Relaxed structures from a DFT study of these cases:
- cleavage on the (100) plane of BeTe (F-43m)
- the (100) surface of BeTe (F-43m)

They can include metastable forms, forms that only their symmetry keeps from distorting, and reference structures, such as a clean host or a free molecule. Many lattices were held, and may come from another functional. Learned potentials proposed many of the starting structures, and made any amorphous part.

The crystal (BeTe), relaxed in r2SCAN with the lattice free:
{"group": "F-43m", "cell": {"a": 5.663}, "sites": [["Be", "4a", 0, 0, 0], ["Te", "4d", 0.25, 0.25, 0.75]]}

A slab (7 Be and 7 Te atoms), relaxed in r2SCAN with the first 4 atoms held:
14
Lattice="4.0042 0 0 0 4.0042 0 0 0 30.9" pbc="T T F"
Be 2.002 2.002 13.328
Te 0 2.002 14.744
Be 0 0 16.16
Te 2.002 0 17.575
Te 2.002 0 6.282
Be 2.002 2.002 7.648
Te 0 2.002 9.12
Be 0 0 10.492
Te 2.002 0 11.939
Be 2.002 2.002 18.959
Te 0 2.002 20.415
Be 0 0 21.791
Te 2.002 0 23.266
Be 2.002 2.002 24.424

A slab (7 Be and 7 Te atoms, net moment 0.9 μB), relaxed in r2SCAN with the first 4 atoms held:
14
Lattice="4.0042 0 0 0 4.0042 0 0 0 30.9" pbc="T T F"
Be 2.002 2.002 13.328
Te 0 2.002 14.744
Be 0 0 16.16
Te 2.002 0 17.575
Te 2.002 0 6.286
Be 2.002 2.002 7.652
Te 0 2.002 9.119
Be 0 0 10.494
Te 2.002 0 11.934
Be 2.002 2.002 18.968
Te 0 2.002 20.412
Be 0 0 21.791
Te 2.002 0 23.258
Be 2.002 2.002 24.559

A slab (7 Be and 7 Te atoms), relaxed in r2SCAN with the first 4 atoms held:
14
Lattice="4.0042 0 0 0 4.0042 0 0 0 30.9" pbc="T T F"
Be 2.002 2.002 13.328
Te 0 2.002 14.744
Be 0 0 16.16
Te 2.002 0 17.575
Te 2.003 0.003 6.281
Be 2.002 2.005 7.647
Te 0 2.004 9.124
Be 0 0.001 10.491
Te 2.002 0 11.947
Be 2.046 2.002 18.946
Te 0.023 2.005 20.396
Be 0.164 4.001 21.98
Be 3.385 1.987 22.887
Te 2.09 3.987 23.461

The crystal (BeTe), relaxed in PBEsol with the lattice free:
{"group": "F-43m", "cell": {"a": 5.612}, "sites": [["Be", "4a", 0, 0, 0], ["Te", "4c", 0.25, 0.25, 0.25]]}

A slab (14 Be and 14 Te atoms), relaxed in r2SCAN with the first 8 atoms held:
28
Lattice="4.0042 -4.0042 0 4.0042 4.0042 0 0 0 30.9" pbc="T T F"
Be 2.002 -2.002 13.328
Be 2.002 2.002 13.328
Te 4.004 -2.002 14.744
Te 4.004 2.002 14.744
Be 0 0 16.16
Be 4.004 0 16.16
Te 2.002 0 17.575
Te 6.006 0 17.575
Te 2 -0.001 6.28
Te 6.004 -0.001 6.28
Be 2.002 2.001 7.646
Be 6.006 2.001 7.646
Te 4.004 -2.003 9.123
Te 4.004 2.001 9.123
Be 0 -0.001 10.49
Be 4.004 -0.001 10.49
Te 2.002 0 11.946
Te 6.006 0 11.946
Be 2.046 -2.002 18.946
Be 2.046 2.002 18.946
Te 4.028 -2.003 20.397
Te 4.028 2.001 20.397
Be 0.161 0.001 21.977
Be 4.165 0.001 21.977
Be 3.39 -1.994 22.89
Be 3.39 2.01 22.89
Te 2.09 0.009 23.458
Te 6.094 0.009 23.458

A slab (14 Be and 14 Te atoms), relaxed in r2SCAN with the first 6 atoms held:
28
Lattice="4.0042 -4.0042 0 4.0042 4.0042 0 0 0 32.3" pbc="T T F"
Te 4.003 -2.002 14.744
Te 4.003 2.002 14.744
Be 4.003 0 16.159
Be 4.003 4.004 16.159
Te 2.001 0 17.575
Te 6.005 0 17.575
Te 6.005 0 6.044
Be 6.005 -1.463 7.79
Be 6.005 1.463 7.79
Te 4.003 -2.002 9.063
Te 4.003 2.002 9.063
Be 0.031 0 10.502
Be 3.972 0 10.502
Te 2.001 0 11.93
Te 6.005 0 11.896
Be 6.005 -1.993 13.328
Be 6.006 1.992 13.328
Be 2.011 2.002 18.99
Be 5.996 2.002 18.99
Te 4.003 -2.002 20.389
Te 4.003 2.002 20.423
Be 4.003 -3.973 21.816
Be 4.003 -0.032 21.816
Te 2.001 0 23.255
Te 6.005 0 23.255
Be 2.54 2.002 24.528
Be 5.467 2.002 24.528
Te 4.003 2.002 26.274

A slab (14 Be and 14 Te atoms), relaxed in r2SCAN with the first 8 atoms held:
28
Lattice="0 4.0042 0 -8.0083 0 0 0 0 30.9" pbc="T T F"
Be -6.006 2.002 13.328
Be -2.002 2.002 13.328
Te -4.004 2.002 14.744
Te 0 2.002 14.744
Be -4.004 0 16.16
Be 0 0 16.16
Te -6.006 0 17.575
Te -2.002 0 17.575
Te -6.008 4.003 6.28
Te -2.004 4.003 6.28
Be -6.007 2.001 7.646
Be -2.002 2.001 7.646
Te -4.005 2.001 9.123
Te 0 2.001 9.123
Be -4.004 4.003 10.49
Be 0 4.003 10.49
Te -6.006 0 11.946
Te -2.002 0 11.946
Be -5.963 2.002 18.946
Be -1.958 2.002 18.946
Te -7.984 2.001 20.397
Te -3.98 2.001 20.397
Be -7.847 0.001 21.977
Be -3.843 0.001 21.977
Be -4.618 2.01 22.89
Be -0.614 2.01 22.89
Te -5.919 0.009 23.458
Te -1.914 0.009 23.458

A slab (14 Be and 14 Te atoms), relaxed in r2SCAN with the first 8 atoms held:
28
Lattice="0 4.0042 0 -8.0083 0 0 0 0 30.9" pbc="T T F"
Be -6.007 2.001 13.328
Be -2.003 2.001 13.328
Te -4.005 2.001 14.744
Te -0.001 2.001 14.744
Be -4.005 4.003 16.16
Be -0.001 4.003 16.16
Te -6.007 4.003 17.575
Te -2.003 4.003 17.575
Te -5.418 4.003 6.252
Te -2.592 4.003 6.252
Be -5.798 2.001 7.676
Be -2.213 2.001 7.676
Te -0.001 2.001 8.874
Te -4.005 2.001 9.283
Be -0.001 4.003 10.37
Be -4.005 4.003 10.623
Te -6.057 4.003 11.912
Te -1.953 4.003 11.912
Be -6.004 2.001 18.991
Be -2.006 2.001 18.991
Te -4.005 2.001 20.412
Te -0.001 2.001 20.397
Be -0.001 4.003 21.8
Be -4.005 4.003 21.859
Te -6.078 4.003 23.275
Te -1.932 4.003 23.275
Be -5.025 2.001 24.046
Be -2.986 2.001 24.046

A slab (14 Be and 14 Te atoms), relaxed in r2SCAN with the first 6 atoms held:
28
Lattice="4.0042 -4.0042 0 4.0042 4.0042 0 0 0 32.3" pbc="T T F"
Be 4.004 0 14.744
Be 4.004 4.004 14.744
Te 2.002 0 16.16
Te 6.006 0 16.16
Be 2.002 2.002 17.576
Be 6.006 2.002 17.576
Be 6.006 -1.997 7.517
Te 3.801 -2.004 7.569
Te 4.206 2.001 7.569
Be 4.003 -0.003 9.062
Be 4.004 4 9.063
Te 2.002 0.007 10.497
Te 6.004 -0.011 10.497
Be 2.004 -2.004 11.906
Be 2.004 2 11.917
Te 4.003 -2.003 13.327
Te 4.009 2.003 13.328
Te 4.004 -2.006 18.992
Te 4.003 2.005 18.991
Be 4.003 0 20.401
Be 4.004 4.002 20.413
Te 2.011 -0.001 21.821
Te 5.996 0.001 21.822
Be 2.001 -2.001 23.258
Be 2.002 2.001 23.258
Te 4.005 -2.207 24.749
Be 4.013 -0.002 24.784
Te 4.005 2.202 24.752
